Simulation summary

PtPdGeSi [Pmn21] / PBEsol / lattice constant a: 3.578 Å / lattice constant b: 5.686 Å / lattice constant c: 6.048 Å
Ruddlesden-Popper barium orthostannate [No. 139] / PBEsol / lattice constant a: 4.163 Å / lattice constant c: 13.27 Å / density: 6.603 g/cm³ / mean distance to the nearest neighbour: 2.234 Å / shortest distance between two atoms: 2.073 Å [experiment: a = 4.13, c = 13.27 Å; Ba2SnO4 (I4/mmm): density 6.4 g/cm³ (nanostructure, experimental, nanocrystalline powder, hydrostatic in toluene)]
CuRbO [No. 139], N-for-O substitution, 8.33% N doping / PBEsol / lattice constant a: 9.412 Å / lattice constant c: 5.777 Å / mean distance from the doped site to its 2 nearest neighbours: 1.783 Å / change in volume per atom: 0.853 %
ordered Mg2Sn0.5Si0.5 [No. 123] / PBE / lattice constant a: 4.643 Å / lattice constant c: 6.622 Å / density: 2.839 g/cm³ / mean distance to the nearest neighbour: 2.822 Å / mean distance from Sn to its 8 nearest neighbours: 2.897 Å
PdP2 [C2/c] / r2SCAN / lattice constant a: 6.895 Å / lattice constant b: 5.859 Å / lattice constant c: 5.880 Å / density: 5.537 g/cm³ / mean distance to the nearest neighbour: 2.254 Å / β of the conventional cell: 121.7 ° [experiment: density 5.631 g/cm³ (NiP2 type, calculated from the unit cell)]
SnGe4STe4 [Cm] / rVV10 / lattice constant a: 7.358 Å / lattice constant b: 4.254 Å / lattice constant c: 18.55 Å
ZrPt3Si4 [Pm] / r2SCAN / lattice constant a: 5.703 Å / lattice constant b: 3.646 Å / lattice constant c: 6.246 Å
ordered Ge1.5Si1.5N4 [No. 146], S-for-N substitution (next to 3 Ge), 1/16 substitution / PBE / lattice constant a: 9.634 Å / lattice constant c: 5.907 Å / mean distance from the doped site to its 3 nearest neighbours: 2.218 Å / change in volume per atom: 5.023 %